DFT results

formula & space group & system & theory & calculated E_g [eV] \\
\hline
IrCu & P4/nmm, tetragonal & - & LAK & 0.0 \\
VTa2Nb2 & C2/m, monoclinic & - & DFT (LDA) & 0.0 \\
Pt3Cu2 & R-3m, rhombohedral & external pressure of 12 GPa & DFT (r2SCAN) & 0.0 \\
C11b Ti2Pd & - & (100)-plane biaxial strain: -3% & r2SCAN+D3(BJ) & 0.0 \\